Calculated properties

junction between GaAs1−xSbx (x = 0.25) and In0.25Al0.25Ga0.5As0.9375Sb0.0625 grown on GaAs(001) by HSE06 with spin–orbit coupling => electron barrier from the first layer into the second -0.0248 eV, hole barrier from the first layer into the second 0.304 eV, computed first layer's gap 0.941 eV, computed second layer's gap 1.22 eV
junction between CdS1−xSex (x = 0.1875) and MgSe grown on InP(001) by HSE06 with spin–orbit coupling => electron barrier from the first layer into the second 1.23 eV, hole barrier from the first layer into the second 0.384 eV, computed first layer's gap 1.90 eV, computed second layer's gap 3.52 eV
junction between Si1−xGex (x = 0.125) and Si0.71875Ge0.15625Sn0.125 grown on Si(001) by HSE06 with spin–orbit coupling => electron barrier from the first layer into the second -0.0148 eV, hole barrier from the first layer into the second -0.480 eV, computed first layer's gap 1.02 eV, computed second layer's gap 0.527 eV
junction between ZnxCd1−xSe (x = 0.25) and Cd0.6875Mg0.3125S0.5Se0.5 grown on InP(001) by HSE06 with spin–orbit coupling => electron barrier from the first layer into the second 0.265 eV, hole barrier from the first layer into the second 0.488 eV, computed first layer's gap 1.51 eV, computed second layer's gap 2.26 eV